hydroxylated (-111) face of monoclinic-phase HfO2 bearing 2.3 terminal and 2.3 bridging OH groups per square nanometer, C atom (in C7H9Ru; bonded to H, 2 C and Ru; one of 4 alike) of the adsorbed product of the step O-H* + Ru(EtCp)2 → O-Ru(EtCp)* + EtCpH, θ = 0.76 nm⁻²
functional: PBEsol ΔSCF on r2SCAN+rVV10 geometries
remark: not checked against measurements; the product may have lower forms
core-level C 1s binding-energy shift (relative to C bonded to H, 2 C and Ru in gaseous Ru(EtCp)2, the lower in binding energy of 2 such): -0.08 eV

silylated SiO2 (α-cristobalite, (101) face) with 2.4 –OSi(CH₃)₃ and 2.4 residual OH per nm², C atom (in a molecule with no bond to the surface; bonded to 3 H and C; one of 4 alike) of intact adsorbed Hf(NEtMe)4, θ = 0.61 nm⁻²
functional: r2SCAN ΔSCF on r2SCAN+rVV10 geometries
remark: not checked against measurements; one of several forms of this termination
C 1s core-level shift vs. C bound to 3 H and another C in gas-phase TEMAH: -0.79 eV
ΔEi of the C 1s level w.r.t. C bonded to 3 H and C in gaseous Hf(NEtMe)4: -0.05 eV
ΔEFS(C 1s) vs. C(3 H, C) in Hf(NEtMe)4(g): -0.74 eV